compound & functional & remark & result \\
\hline
chlorine substituting for oxygen in amorphous indium gallium zinc oxide (In:Ga:Zn = 3:1:1) & HSE06 (relaxed in HSE06) & a learned potential made the glass; not checked against measurements; a lower hop is often missed; one hop doesn't show how mobile it is & site-to-site standard deviation of the lowest single-hop migration barrier of Cl in charge state +1 0.89 eV \\
interstitial H in amorphous In-Sn oxide (In:Sn = 1:1) & HSE06 & a learned potential made the glass; not checked against measurements; in r2SCAN it would probably ionise first at some sites; a larger cell would probably lower r2SCAN's barrier at some sites & std. dev. of the lowest single-hop energy barrier over sites, H migration among metal sites, charge state -1 0.33 eV \\
O-site F dopant in low-density a-InGaZnO$_{4}$ (5.53 g/cc) & r2SCAN & a learned potential made the glass; not checked against measurements; a lower hop is often missed; one hop doesn't show how mobile it is; the sites that gave a value needn't be typical & site-to-site standard deviation of the lowest single-hop migration barrier of F in charge state +1 0.51 eV \\
chlorine interstitial (Cl_i) in amorphous In-Zn oxide with In:Zn = 1:2 & HSE06 (relaxed in HSE06) & a learned potential made the glass; not checked against measurements; a lower hop is often missed; one hop doesn't show how mobile it is; the sites that gave a value needn't be typical & site-to-site standard deviation of the lowest single-hop migration barrier of Cl in charge state -1 0.23 eV \\
fluorine interstitial (F_i) in amorphous In$_{2}$O$_{3}$ & DD-PBE0 & a learned potential made the glass; not checked against measurements; a lower hop is often missed; one hop doesn't show how mobile it is & site-to-site standard deviation of the lowest single-hop migration barrier of F in charge state -1 0.38 eV \\
chlorine interstitial (Cl_i) in amorphous Ga-Zn oxide with Ga:Zn = 1:2 & HSE06 (relaxed in HSE06) & a learned potential made the glass; not checked against measurements; a lower hop is often missed; one hop doesn't show how mobile it is & site-to-site standard deviation of the lowest single-hop migration barrier of Cl in charge state -1 0.38 eV \\
V_O defect in amorphous In-Al oxide, In/Al = 2/1 & DD-PBE0 & a learned potential made the glass; not checked against measurements & standard deviation across sites of the minimum activation energy for a single vacancy jump, in the +2 charge state 0.32 eV \\
chlorine interstitial (Cl_i) in amorphous In-Ga oxide with In:Ga = 1:1 & HISS & a learned potential made the glass; not checked against measurements; a lower hop is often missed; one hop doesn't show how mobile it is & site-to-site standard deviation of the lowest single-hop migration barrier of Cl in charge state -1 0.67 eV \\
hydrogen interstitial (H_i) in amorphous Sn-Zn oxide with Sn:Zn = 1:1 & HSE06 (relaxed in HSE06) & a learned potential made the glass; not checked against measurements & standard deviation over sites of the lowest single-hop barrier for proton transfer to another O, charge +1 0.23 eV \\
hydrogen interstitial (H_i) in amorphous SnO$_{2}$ & r2SCAN & a learned potential made the glass; not checked against measurements & standard deviation over sites of the lowest single-hop barrier for proton transfer to another O, charge +1 0.31 eV \\
one F atom replacing one O atom in amorphous Ga-Zn oxide (Ga:Zn atomic ratio 1:5) & HSE06 & a learned potential made the glass; not checked against measurements; a lower hop is often missed; one hop doesn't show how mobile it is & site-to-site standard deviation of the lowest single-hop migration barrier of F in charge state +1 0.42 eV \\
interstitial H in amorphous In-Ga-Zn oxide (In:Ga:Zn = 2:3:1) & r2SCAN & a learned potential made the glass; not checked against measurements; in r2SCAN it would probably ionise first at some sites & std. dev. of the lowest single-hop energy barrier over sites, H migration among metal sites, charge state -1 0.31 eV \\
a-In-Ga-Sn-O (In:Ga:Sn = 1:1:1) containing an H_i defect & r2SCAN & a learned potential made the glass; not checked against measurements; in r2SCAN it would probably ionise first at some sites & std. dev. of the lowest single-hop energy barrier over sites, H migration among metal sites, charge state -1 0.25 eV \\
hydrogen interstitial (H_i) in amorphous In-W oxide with In:W = 14:1 & DD-PBE0 & a learned potential made the glass; not checked against measurements & standard deviation over sites of the lowest single-hop barrier for proton transfer to another O, charge +1 0.24 eV \\
H-occupied O vacancy in amorphous In-Ta oxide with In:Ta = 5:1 & DD-PBE0 & a learned potential made the glass; not checked against measurements; in r2SCAN it would probably ionise first at some sites & std. dev. of the lowest single-hop energy barrier over sites, H migration among metal sites, charge state +1 0.54 eV; standard deviation over sites of the lowest single-hop barrier, charge +1, from H on metal to a hydroxyl 0.25 eV \\
V_O in a-In-W-Zn-O (In:W:Zn = 3:1:2) & DD-PBE0 & a learned potential made the glass; not checked against measurements & standard deviation across sites of the minimum activation energy for a single vacancy jump, in the +2 charge state 0.31 eV \\
fluorine interstitial (F_i) in amorphous Ga-Zn oxide with Ga:Zn = 2:1 & HSE06 & a learned potential made the glass; not checked against measurements; a lower hop is often missed; one hop doesn't show how mobile it is & site-to-site standard deviation of the lowest single-hop migration barrier of F in charge state -1 0.35 eV \\
V_O defect in amorphous In-Mg oxide, In/Mg = 5/1 & r2SCAN & a learned potential made the glass; not checked against measurements & standard deviation across sites of the minimum activation energy for a single vacancy jump, in the +2 charge state 0.25 eV \\
a-In-Ga-Zn-O (In:Ga:Zn = 4:2:3) containing an Cl_i defect & HISS & a learned potential made the glass; not checked against measurements; a lower hop is often missed; one hop doesn't show how mobile it is & site-to-site standard deviation of the lowest single-hop migration barrier of Cl in charge state -1 0.33 eV \\